When the aqueous oxidation of the Ge-Ge bond of Ge(GeH3)(SiH3)(OH)-GeH3 (a cluster model of SiGe) by peracetic acid (3 further explicit waters, etchant at 1 mol/L, one-step oxidation) is calculated with ωB97M-V/SMD//B3LYP-D4 (remark: this method missed its lab check; the change with temperature is unreliable; B3LYP-D4 and ωB97M-V disagree, so the saddle may be misplaced; probably too high, as this functional overestimates saddles with a long O-O bond; ωB97M-V's barriers for Ge and SiGe are far above those from measured etch rates), the Gibbs energy barrier at 80 °C (largest rise from the reactants or any minimum reached first) is 142.3 kJ/mol and the log10 of the Eyring rate per bond in s⁻¹ (80 °C, 1 mol/L of etchant) is -8.2.
We ran ωB97M-V/SMD//B3LYP-D4 on the aqueous cleavage of the Si-Ge bond of Si(GeH3)(OH)2-GeH3 (a cluster model of SiGe) by water (helped by NH3) (3 further explicit waters, etchant at 1 mol/L, associative path) (remark: this method missed its lab check; the change with temperature is unreliable; ωB97M-V's barriers for Ge and SiGe are far above those from measured etch rates) and found that its Gibbs energy barrier at 80 °C (largest rise from the reactants or any minimum reached first) is 67.9 kJ/mol and its log10 of the Eyring rate per bond in s⁻¹ (80 °C, 1 mol/L of etchant) is 2.8.